r2SCAN ΔSCF run on am-In2O3, O atom (neighbours In at 2.11 Å (which has 5 O), In at 2.26 Å (5 O), In at 2.26 Å (5 O), In at 2.62 Å (6 O); 2.75 Å from the defect) at an O vacancy (charge 0; the missing O was bonded to 3 In; nearest metals In at 1.5 Å, In at 2.0 Å, In at 2.3 Å, In at 3.4 Å and In at 3.6 Å) (remark: not checked against measurements; a learned potential made the glass; it may ionize in a larger cell) finished: core-level O 1s binding-energy shift (relative to its element's mean in the defect-free film) = -0.04 eV
r2SCAN ΔSCF on HSE06 geometries run on amorphous SiO2 on the (010) surface of β-Ga2O3, O atom (bonded to 3 Ga at 1.84 to 1.93 Å; 5.5 Å into the β-Ga2O3 from the interface) in a stack (remark: atoms' shifts narrowly missed their lab check; one small model of the interface) finished: core-level O 1s binding-energy shift (relative to the mean line inside the β-Ga2O3) = -0.23 eV